DFT results

With LDA, we obtain for Hf<sub>3</sub>Pb<sub>2</sub>SrO<sub>9</sub> in Cmmm, No. 65 (remark: doubtful: it includes the strain energy of another functional's geometry) a ΔH<sub>f</sub> of -3.20 eV atom⁻¹.
Calculations on ordered Hf<sub>0.25</sub>Ti<sub>0.75</sub>Se<sub>2</sub> in C2/m, No. 12 (+0.75% biaxial strain in the (001) plane) with PBEsol yield a volume per atom of 21.8 Å³/atom.
Calculations on Co<sub>5</sub>Cu in Cmmm, No. 65 with HSE03 yield a net spin moment of 1.59 μ_B/atom.
Calculations on InAlS2Se in Cmc21 (+1.5% biaxial strain in the (010) plane) with HSE06+D3 yield a calculated energy band gap of 2.47 eV.
Calculations on WMgS<sub>4</sub> in P2/c, No. 13 with r²SCAN (remark: doubtful: the gap is so narrow that the bands may be crossed or inverted) yield a calculated energy band gap of 0.08 eV.
With r2SCAN-L, we obtain for SnTa<sub>4</sub>C<sub>2</sub>As in P-6m2, No. 187 (+2.4% biaxial strain in the (0001) plane) a density of states within about 0.2 eV of the Fermi energy of 0.342 states/eV per atom.
Calculations on KTaI6 in C2/m with PET-OMat-S+D3(BJ) (machine-learned potential) yield a volume per atom of 41.0 Å³/atom.
With HLE17, we obtain for Cd2SeS in Pmc21 an electron effective mass of 0.18 m_0.
Calculations on Cu<sub>7</sub>Cr in Fm-3m, No. 225 with MACE-MPA-0 (machine-learned potential) yield a volume per atom of 12.5 Å³/atom.
With RPA@r2SCAN, we obtain for PbO<sub>2</sub> (lead dioxide) in I4<sub>1</sub>/amd, No. 141 a ΔH<sub>f</sub> of -0.86 eV atom⁻¹. Experimentally, PbO2 (plattnerite, P42/mnm) has a formation enthalpy of -277.4 kJ/mol, or -0.9584 eV/atom (298.15 K).
With HSE06+D3(BJ), we obtain for C6H22N2O6P2 in P21/c (remark: doubtful) a direction-averaged hole mass m<sub>h</sub> (harmonic mean) of 5.084 m_0.
With LDA, we obtain for NaNCO in R3m, No. 160 (at 4 GPa) a frequency of the lowest Γ-point optical mode (negative values denote imaginary frequencies) of 166.7 cm-1.
With HSE06, we obtain for Hg<sub>2</sub>Zn<sub>3</sub>S<sub>4</sub>Te in Imm2, No. 44 (+1.6% biaxial strain in the (001) plane, other dimensions held) a calculated minimum vertical band gap of 0.810 eV.
With PBEsol, we obtain for AlZnCoBa in R3m, No. 160 (+4.5% biaxial strain in the (11-20) plane, other dimensions held) a density of states within about 0.2 eV of the Fermi energy of 0.831 states/eV per atom, an average Fermi velocity of 3.086 10⁵ m/s, an E(ε) − E(0) of 32.47 meV/atom and a mean in-plane stress σ<sub>∥</sub> (positive = tensile) of 4.771 GPa.
Calculations on BiScS<sub>3</sub> in R3c, No. 161 with B3LYP yield a calculated energy band gap of 2.84 eV.
Calculations on Cu<sub>2</sub>IrNi<sub>4</sub> in C2/m, No. 12 with HSE06 yield a ΔH<sub>f</sub> of 0.17 eV atom⁻¹.